Computed values

Compound  Method  Remark  Standard deviation σ across sites of the energy of H bound as O–H beside two trapped electrons with respect to hydridic H, both at charge -1 [eV]
hydrogen interstitial (H_i) in amorphous In-Si oxide with In:Si = 5:1  HSE06 (relaxed in HSE06)  a learned potential made the glass; not checked against measurements; some of its traps are shallow in r2SCAN, and may ionise in a larger cell  0.40